Computed values

Zr2Ge (P-62m) | r2SCAN | 300 K resistivity of 8-nm-wide square nanowires calculated with the r²SCAN functional 29.3 μΩ cm